{"compound": "fluorinated α-Al2O3(0001), with 15.3 bridging F per nm²", "system": "recoil ejection of O from the surface, kick along the outward normal to the O atom, which has 4 O-Al bonds to the surface and lies 2.07 Å below the highest atom, 1.37 nm² cell at 0 K, one trajectory after a recoil of 23.24 eV", "method": "r²SCAN molecular dynamics", "rise of the O (at 58.33 fs) [Å]": 3.52, "rise of the O (at 73.47 fs) [Å]": 4.01, "rise of the O (at 91.91 fs) [Å]": 4.58, "rise of the O (at 106.66 fs) [Å]": 5.03}
{"compound": "HfO2(-111) (monoclinic, clean surface)", "system": "recoil ejection of O from the surface, kick along the outward normal to the O atom, which has 3 O-Hf bonds to the surface and lies 0.46 Å below the highest atom, 1.31 nm² cell at 0 K, one trajectory after a recoil of 10.77 eV", "method": "r²SCAN molecular dynamics", "rise of the O (at 56.74 fs) [Å]": 3.52, "rise of the O (at 71.35 fs) [Å]": 4.04}
{"compound": "initially bare TiN(100), then modified (N replaced by O: 2.8 per nm²)", "system": "recoil ejection of O from the surface, kick along the outward normal to the O atom, which has 5 O-Ti bonds to the surface and lies 0.14 Å below the highest atom, 0.71 nm² cell at 0 K, one trajectory after a recoil of 9.485 eV", "method": "r²SCAN molecular dynamics", "rise of the O (at 49.74 fs) [Å]": 3.56, "rise of the O (at 62.43 fs) [Å]": 4.09}